Computed values

## ZrSnO4 (space group Cmmm)
DFT (r2SCAN) results
bulk modulus K: 209 GPa

## Ca3N2 (space group R-3c)
r2SCAN+rVV10 results
volume: 17.9 A^3/atom

## Ruddlesden-Popper Sr3Cr2O7
r2SCAN+U results
E_form: -2.73 eV per atom

## RbAlP (space group P-3m1)
DFT (r2SCAN) results
volume: 31.3 A^3/atom

## TbMgCo4(100) slab (space group F-43m)
DFT (r2SCAN) results
work function Φ: 3.89 eV

## BaCd2Cl6 (space group P-31m)
DFT (r2SCAN) results
shear modulus μ: 10 GPa
Young's modulus: 26 GPa

## Ca2TaMoO6 (space group P21/c)
r2SCAN+U results
shear modulus μ: 89 GPa
Young's modulus: 228 GPa

## LaMg2Ni (space group Cmcm)
r2SCAN+rVV10 results
magnetic moment per atom: 0.00 μB per atom